Computed values

Within r²SCAN, the triclinic Ir15La16O48Tl(110) surface (P-1) (remark: may be polar) is found to have a γ_surf of 1.31 J/m^2.

the hexagonal Fe3Mn3Si2Zr4(10-10) surface (P-6m2) was studied in r²SCAN, where its γ_surf equals 2.14 J/m^2.

Within PBEsol, the triclinic La7O32SiTa7Th(001) surface (P1) is found to have a γ_surf of 1.03 J/m^2.

Within r²SCAN, the (101) surface of Mn4AlB4 (Immm) is found to have a γ_surf of 2.22 J/m^2.

Within r²SCAN, the cubic C32Co8CuLi7O32(110) surface (P-43m) (no spin) is found to have a γ_surf of 0.17 J/m^2.

Within r²SCAN, the monoclinic In2Se7Y4(001) surface (P21/m) is found to have a γ_surf of 0.03 J/m^2.

the monoclinic AlAu(101) surface (P21/c) was studied in r²SCAN, where its γ_surf equals 0.99 J/m^2.

Within r²SCAN, the tetragonal LaOsRuSi2(103) surface (P4/nmm) is found to have a γ_surf of 1.59 J/m^2.

Within r²SCAN, the monoclinic B6Mo3Ni20(20-3) surface (C2/m) (no spin) is found to have a γ_surf of 2.49 J/m^2.

the trigonal Sb(0001) surface (P-3m1) was studied in r2SCAN+D4, where its γ_surf equals 0.14 J/m^2.

the hexagonal C40 Si2Ti(11-21) surface was studied in r²SCAN, where its γ_surf equals 1.77 J/m^2.

Within r2SCAN+rVV10, the (313) surface of W3TeS5 (Cmc21) (remark: may be polar) is found to have a γ_surf of 1.34 J/m^2.

the orthorhombic Ag2Pt(131) surface (Cmcm) was studied in r2SCAN+rVV10, where its γ_surf equals 1.47 J/m^2.

The (111) surface of BiCuCl4 (P21/c) was studied in r²SCAN, where its γ_surf equals 0.13 J/m^2.

The (103) surface of Cu4Zn (I4/mmm) was studied in r2SCAN+rVV10, where its γ_surf equals 1.83 J/m^2.

the triclinic Bi2O5S(101) surface (P1) was studied in r²SCAN (remark: may be polar), where its γ_surf equals 0.57 J/m^2.

The (11-23) surface of Cs6SnO (R3m) was studied in r2SCAN+rVV10, where its γ_surf equals 0.18 J/m^2.

the orthorhombic MoN2P2W(010) surface (Pmc21) was studied in r²SCAN, where its γ_surf equals 2.19 J/m^2.

the hexagonal Hf2HgN3Sc2(0001) surface (P63/mmc) was studied in LDA, where its γ_surf equals 2.03 J/m^2.

the trigonal Au2CZr2(0001) surface (P-3m1) was studied in r²SCAN, where its γ_surf equals 0.80 J/m^2.

Within r²SCAN, the (11-1) surface of BaAg2GeSeS3 (Cm) (remark: perhaps lowered by a distortion) is found to have a γ_surf of 0.44 J/m^2.

the rhombohedral Au2N3Ta2Ti2(0001) surface (R-3m) was studied in r²SCAN, where its γ_surf equals 1.03 J/m^2.

the monoclinic MgO6Sr2Te(101) surface (C2/m) was studied in r²SCAN, where its γ_surf equals 1.38 J/m^2.

the orthorhombic Hg16Li4Mn2Se32Zn13(001) surface (Cmm2) was studied in r2SCAN+rVV10, where its γ_surf equals 0.50 J/m^2.